Q: What does PBEsol on HSE06 geometries give for Y_Al–V_Al in alpha-Al2O3 [R-3c] (charge 0, spin 1/2, about C1 symmetry, nucleus: O with 3 Al at 1.77 to 1.83 Å, 2.7 Å from the atom with the most spin) (remark: a lower, rearranged state exists)?
A: The isotropic part of the ¹⁷O hyperfine tensor is -2.23 MHz, the axial component of the ¹⁷O hyperfine tensor, (A∥ − A_iso)/2 is -5.00 MHz, the ¹⁷O quadrupole coupling constant is 3.24 MHz and the site spin magnetisation (Voronoi-cell integration) is 0.050 electrons.